Calculated properties

Formula; Space group; Functional; Result
MoIr2Si3; Pmc21; r²SCAN; "volume-normalized absorption cross section of a small nanosphere in water (400–700 nm) 13 μm²/μm³; volume-normalized absorption cross section of a small nanosphere in water (700–1350 nm) 7.1 μm²/μm³"
Y3Cu2Al4; C2/m; r²SCAN; "copper electric field gradient (V_zz) 5.20 ×10²¹ V/m²; asymmetry parameter of the electric field gradient at Cu 0.23; magnitude of the Cu quadrupole coupling constant 27.7 MHz; highest Cu NQR frequency 14.0 MHz"
In2SnMoO8; Cmmm; r²SCAN; "molybdenum electric field gradient (V_zz) 8.77 ×10²¹ V/m²; asymmetry parameter of the electric field gradient at Mo 0.40; magnitude of the Mo quadrupole coupling constant 4.67 MHz; highest Mo NQR frequency 1.36 MHz"
Fe2Ni3Rh3; Pmmm; r²SCAN; "shear modulus G 100 GPa; Young's modulus of elasticity 260 GPa; ν 0.30; crystallographic density D_x 10 g/cm^3; bulk modulus B 219 GPa; universal elastic anisotropy index 1.2"
C14H7F4NO; P-1; HSE06; "calculated E_g (direct) 2.80 eV; calculated SOC-corrected band gap 2.80 eV"
Y6Ge2PSe3; C2/m; r²SCAN; "volume-normalized absorption cross section of a small nanosphere in water (400–700 nm) 14 μm²/μm³; volume-normalized absorption cross section of a small nanosphere in water (700–1350 nm) 5.7 μm²/μm³"
CrF3·9H2O; R3; r2SCAN+U+rVV10; net magnetization 0.10 μ_B/atom
Pt2SnS6; C2/m; r2SCAN+rVV10 shifted to the HSE06 gap; "long-wavelength refractive index 3.14; optical permittivity ε_opt 9.85; n at 589 nm 3.71; birefringence in the long-wavelength limit 0.462; birefringence at a wavelength of 589 nm 0.662; direct absorption onset at α = 1 μm⁻¹ 2.26 eV"
K3LaO3; Imma; r2SCAN + SOC; "spin-orbit-induced spin splitting in the valence band 0.00 meV; linear spin-splitting coefficient for holes 0.00 eV Å; SOC-induced conduction-band spin splitting 0.00 meV; conduction band spin splitting parameter α_c 0.00 eV Å"
Hf2Ti2N3; C2/m; r²SCAN; "CIELAB lightness 76; a* value -1; b* (CIELAB color) -5; CIE 1976 a,b chroma 5"
Rb2KAuO2; Pnnm; r2SCAN+rVV10 shifted to the HSE06 gap; "long-wavelength refractive index 1.86; optical permittivity ε_opt 3.45; n at 589 nm 1.92; birefringence in the long-wavelength limit 0.064; birefringence at a wavelength of 589 nm 0.076; Abbe value 17"
Tb2Se3; Pnma; r²SCAN; d_NN(Tb–Se) 2.88 Å
RhPtCu6; P4/mmm; r²SCAN; "R(450 nm) 56 %; R(550 nm) 61 %; R(633 nm) 65 %; R(650 nm) 65 %"
MgPd2Cu; Fm-3m; r²SCAN; "mean atoms-in-molecules (AIM) charge on Mg 1.60 e; mean atoms-in-molecules (AIM) charge on Pd -0.83 e; mean atoms-in-molecules (AIM) charge on Cu 0.06 e"
TaVW3; Cmcm; r²SCAN; "volume-normalized absorption cross section of a small nanosphere in water (400–700 nm) 11 μm²/μm³; volume-normalized absorption cross section of a small nanosphere in water (700–1350 nm) 4.4 μm²/μm³"
Hg7InS6Cl5; P-1; r2SCAN+rVV10; "d_NN(Hg–S) 2.36 Å; d_NN(In–Cl) 2.51 Å; d_NN(Hg–Cl) 2.81 Å"